Simulation summary

antifluorite dipotassium telluride (111), 9.5 Å thick film
functional: DFT-r2SCAN
ionisation energy: 3.64 eV

Ge3SnSi2N8 (Pm)
functional: PET-OMat-S+D3(BJ) (machine-learned potential)
formation energy: -0.42 eV/atom